## NiZr2Se4 (Cm)
r²SCAN results
absorption of a small sphere in water (400 to 700 nm): 12 μm²/μm³
absorption of a small sphere in water (700 to 1350 nm): 5.1 μm²/μm³

## SrCaPd4In2 (P-6m2)
r²SCAN results
bulk modulus: 55 GPa

## MoSbOF9 (P2_1/c)
r²SCAN+rVV10 results
energy of formation: -2.54 eV/atom

## AcCrUO6 (P-31c)
r²SCAN+U results
net moment: 0.00 μB/atom

## Sr2Pt5Au5 (Pmmm)
r²SCAN results
permittivity at 633 nm (ε1): -4.0
permittivity at 633 nm (ε2): 22

## Cu2PdGa (P4/mmm)
r²SCAN results
reflectance (450 nm): 57 %
reflectance (550 nm): 56 %
reflectance (633 nm): 58 %
reflectance (650 nm): 59 %

## Hf8Al (I4/mmm)
r²SCAN results
colour CIELAB (L*): 79
colour CIELAB (a*): 0.00
colour CIELAB (b*): 7
colour CIELAB (C*): 7

## ZnSnF6 (zinc hexafluorostannate) (Fm-3m)
HSE results
computed band gap: 6.03 eV